First-principles data

DFT-PBEsol gives Zr2Ti2VN5 (R-3m) a lattice parameter a of 3.062 Å, a cell length c of 37.42 Å, a mass per unit volume of 6.545 g/cm³, an avg. NN distance rNN of 2.148 Å, a min. V–1NN distance of 2.097 Å and a first-shell V bond distance (max.) of 2.097 Å.